DFT results

- Ru at the coincidence interface of Rh(111) with Al-terminated α-Al2O3(0001), most stable site, one solute atom per 0.75 nm², matched at 3:1 surface cells, rotated by 30°, Al2O3 strained by -2.2% and -2.2%: DFT-r2SCAN (remark: an idealized interface, with no sites tried inside the Al2O3; the host has moments that may be an artifact) closest Ru-Rh separation at the solute atom 2.63 angstrom, Bader charge on the Ru solute atom 0.27 e, Hirshfeld magnetic moment of the ruthenium solute 0.03 Bohr magnetons, V_Vor(Ru solute) 13.3 Å³